Calculations on a silicon substitutional on aluminum complexed with a hafnium substitutional on aluminum in wurtzite AlN (charge -1, spin 1/2, about Cs symmetry, nucleus: Al with 4 N at 1.86 to 1.89 Å, 3.36 Å from the atom with the most spin, mean of 2 alike) with HSE06 (remark: the isotropic part lacks core polarization) yield an a_iso(²⁷Al) of 25.1 MHz and a ²⁷Al dipolar hyperfine coupling b (A_∥ = a_iso + 2b) of 1.42 MHz.